Computed values

PtAu2Al (space group I4/mcm)
functional: GGA-PBEsol
theoretical electronic band gap: 0.00 eV

orthorhombic HgP2 (space group No. 33)
functional: HSE06
theoretical electronic band gap: 1.94 eV

RbIrS2 (space group R-3m)
functional: HSE06
theoretical electronic band gap: 0.00 eV

NiAs-type IrSb, +1.2% uniaxial strain along [1-100]
functional: HSE06
theoretical electronic band gap: 0.00 eV